Computed values

Formula	Space group	Case	Functional	Remark	N(E) within ~0.2 eV of E_F [states/eV per atom]
Ni2AuGa	P4/mmm	-	DFT (LDA)	doubtful: the average over energy may be far from the value at the Fermi level itself, and can even change the other way	0.439
As3BN4	P-43m	at the lattice parameters of In3BN4	DFT-HSE06	-	0.471